DFT results

Th2PON in P3m1 by r²SCAN → incompressibility 141 GPa
CaY2ZrO6 in R3 by r²SCAN → computed minimum direct band gap 5.20 eV
Ti2AsF in P4bm by r2SCAN+rVV10 → volume 15.9 Å³/atom
Fe2SiO4 in I-42d by r²SCAN → mass per unit volume 4.13 g cm⁻³, decomposition energy (negative if stable) 124 meV/atom, cohesion energy 5.61 eV atom⁻¹; vs experiment: Fe2SiO4 (fayalite, Pnma): density = 4.35 g/cm³ (293 K)
Ta3Mo3C in P4/nmm by r²SCAN → magnetization M 0.00 μB/atom
PtHfIrO6 in P2_1/c by r²SCAN (remark: the magnetic order is undecided) → magnetization M 0.00 μB/atom
Gd2NbO5 in P2/c by r²SCAN → mass per unit volume 6.96 g cm⁻³, decomposition energy (negative if stable) 185 meV/atom, cohesion energy 6.85 eV atom⁻¹
ScTi3Fe4Sn4 in Pm by r²SCAN → magnetization M 0.01 μB/atom